{"compound": "ClF (chlorine monofluoride)", "space_group": "P2_1/c", "system": "under 6 GPa", "method": "r2SCAN+D3(BJ)", "lowest zone-center optical phonon frequency (negative if imaginary) [1/cm]": 95.04}
{"compound": "K2TlVSe4", "space_group": "I-42m", "system": "under 0.5 GPa", "method": "DFT (PBEsol)", "lowest zone-center optical phonon frequency (negative if imaginary) [1/cm]": 43.19}
{"compound": "Au2Ag2SnSb", "space_group": "I4mm", "method": "hybrid DFT (HSE06)", "lowest zone-center optical phonon frequency (negative if imaginary) [1/cm]": 37.65}
{"compound": "HgMg4SSe4", "space_group": "R3m", "method": "hybrid DFT (HSE06)", "lowest zone-center optical phonon frequency (negative if imaginary) [1/cm]": 25.08}
{"compound": "ZnGePAs", "space_group": "R3m", "system": "at 2 GPa", "method": "PET-OMat-S (machine-learned potential)", "lowest zone-center optical phonon frequency (negative if imaginary) [1/cm]": 62.28}
{"compound": "TlCdAsCl6", "space_group": "P312", "method": "MACE-MPA-0 (machine-learned potential)", "lowest zone-center optical phonon frequency (negative if imaginary) [1/cm]": 16.58}
{"compound": "Sr2AlAsO6", "space_group": "Fm-3m", "system": "uniaxial strain ε = -1% along [111]", "method": "DFT (PBEsol)", "lowest zone-center optical phonon frequency (negative if imaginary) [1/cm]": 82.82, "mean electronic dielectric constant ε∞": 4.170, "n∞ (orientational average)": 2.042, "extraordinary minus ordinary refractive index": -0.002}
{"compound": "Cs2MgBrClI2", "space_group": "Immm", "method": "DFT (PBEsol)", "lowest zone-center optical phonon frequency (negative if imaginary) [1/cm]": 31.34, "mean electronic dielectric constant ε∞": 3.327, "n∞ (orientational average)": 1.824}
{"compound": "D022 VNi3", "space_group": "I4/mmm", "system": "uniaxial strain ε = +0.8% along [001]", "method": "DFT (r2SCAN)", "lowest zone-center optical phonon frequency (negative if imaginary) [1/cm]": 211.6}
{"compound": "TaSe2 (tantalum(IV) selenide)", "space_group": "R-3m", "system": "+2.25% shear deformation between [1-100] and [11-20]", "method": "rev-vdW-DF2", "lowest zone-center optical phonon frequency (negative if imaginary) [1/cm]": 144.9}
{"compound": "AgIBr6", "space_group": "Fm-3m", "method": "DFT (LDA)", "lowest zone-center optical phonon frequency (negative if imaginary) [1/cm]": -36.55}
{"compound": "Sc3GeSe2", "space_group": "Immm", "system": "+3% uniaxial strain along [100]", "method": "DFT (PBEsol)", "lowest zone-center optical phonon frequency (negative if imaginary) [1/cm]": 103.7}
{"compound": "D022 MoNi3", "space_group": "I4/mmm", "method": "MACE-MPA-0 (machine-learned potential)", "lowest zone-center optical phonon frequency (negative if imaginary) [1/cm]": 164.3}
{"compound": "LaCuAl2Ga", "space_group": "I4mm", "system": "+3% biaxial strain in the (001) plane", "method": "DFT (PBEsol)", "lowest zone-center optical phonon frequency (negative if imaginary) [1/cm]": 95.31}
{"compound": "Al2B3N5", "space_group": "Imm2", "method": "DFT (r2SCAN)", "lowest zone-center optical phonon frequency (negative if imaginary) [1/cm]": 258.7, "Tr(κL)/3 at 300 K [W/m·K]": 96.18, "average κL at 300 K (isotopically pure) [W/m·K]": 99.95}
{"compound": "Cu2VS4", "space_group": "P-42m", "system": "+2.4% biaxial strain in the (001) plane, other dimensions held", "method": "rVV10", "lowest zone-center optical phonon frequency (negative if imaginary) [1/cm]": 76.20}
{"compound": "Zr2PdSb3", "space_group": "P-4m2", "system": "+1.5% (001) biaxial strain", "method": "DFT (PBEsol)", "lowest zone-center optical phonon frequency (negative if imaginary) [1/cm]": 59.64}
{"compound": "CdAu2Al", "space_group": "Cm", "method": "PET-OMAD-S (machine-learned potential)", "lowest zone-center optical phonon frequency (negative if imaginary) [1/cm]": 60.18}
{"compound": "IrAu3", "space_group": "Pm-3m", "method": "SevenNet-0 (machine-learned potential)", "lowest zone-center optical phonon frequency (negative if imaginary) [1/cm]": 50.74}
{"compound": "In3SbTe2 (indium antimony telluride)", "space_group": "Immm", "system": "under 2 GPa", "method": "hybrid DFT (HSE06)", "lowest zone-center optical phonon frequency (negative if imaginary) [1/cm]": 46.81}
{"compound": "SrAl2HfO6", "space_group": "R3", "method": "HISS", "lowest zone-center optical phonon frequency (negative if imaginary) [1/cm]": 156.8}
{"compound": "Zr2GaN", "space_group": "P6_3/mmc", "method": "PET-OMAD-S (machine-learned potential)", "lowest zone-center optical phonon frequency (negative if imaginary) [1/cm]": 70.63}
{"compound": "CaClI", "space_group": "C2/m", "system": "uniaxial strain ε = +1.5% along [001]", "method": "r2SCAN+D3(BJ)", "lowest zone-center optical phonon frequency (negative if imaginary) [1/cm]": 42.75}
{"compound": "SnSi2", "space_group": "I-4m2", "system": "under 2 GPa", "method": "DFT (PBEsol)", "lowest zone-center optical phonon frequency (negative if imaginary) [1/cm]": 57.46, "Tr(κL)/3 at 300 K [W/m·K]": 37.42, "basal-plane (⊥ c) lattice thermal conductivity at T = 300 K [W/m·K]": 41.81, "average κL at 300 K (isotopically pure) [W/m·K]": 41.16}
{"compound": "MgPb2Se3", "space_group": "P-3m1", "method": "hybrid DFT (HSE06)", "lowest zone-center optical phonon frequency (negative if imaginary) [1/cm]": 46.72}
{"compound": "SrCaO2", "space_group": "I4_1/amd", "system": "uniaxial strain ε = -3% along [110]", "method": "r2SCAN+D3(BJ)-ATM", "lowest zone-center optical phonon frequency (negative if imaginary) [1/cm]": 135.1, "mean electronic dielectric constant ε∞": 3.542, "n∞ (orientational average)": 1.882}
{"compound": "baddeleyite-type TaNO", "system": "+1.6% (010) biaxial strain", "method": "DFT (r2SCAN)", "lowest zone-center optical phonon frequency (negative if imaginary) [1/cm]": 125.7, "mean electronic dielectric constant ε∞": 7.867, "n∞ (orientational average)": 2.805}
{"compound": "HfSnPtSe6", "space_group": "Cm", "method": "r2SCAN+D3(BJ)", "lowest zone-center optical phonon frequency (negative if imaginary) [1/cm]": 39.63}
{"compound": "BaSrBi10", "space_group": "C2/m", "system": "+2.25% shear strain between [010] and [100]", "method": "DFT (r2SCAN)", "remark": "doubtful: it relaxed to a cell whose proportions differ from the given one's by over 8%", "lowest zone-center optical phonon frequency (negative if imaginary) [1/cm]": 21.50}
{"compound": "CaB2Te4", "space_group": "Cccm", "method": "SevenNet-0 (machine-learned potential)", "lowest zone-center optical phonon frequency (negative if imaginary) [1/cm]": 37.36}
{"compound": "SrCa2Zn", "space_group": "P4/mmm", "method": "hybrid DFT (HSE06)", "lowest zone-center optical phonon frequency (negative if imaginary) [1/cm]": 56.35}
{"compound": "K2FeGeTe4", "space_group": "I-42m", "method": "DFT (r2SCAN)", "remark": "doubtful", "lowest zone-center optical phonon frequency (negative if imaginary) [1/cm]": -302.8}